compound; symmetry; method; formation enthalpy [eV atom⁻¹]
Ba2LaPt3Sn3; R32; r²SCAN; -0.89
Sn3PbCl4I4; P1; LDA; -1.03
MgAgZn; P-6m2; WC; -0.12
Pd5AgSe; P4/mmm; LDA; -0.12
Al4NP2Sb; P-4m2; HSE06; -0.51
InCu2SiS4; I-42m; r²SCAN; -0.53
Br4I3Cl; Imm2; LDA; -0.49
Mn2Ni3Cu; P4/mmm; BEEF-vdW; -0.10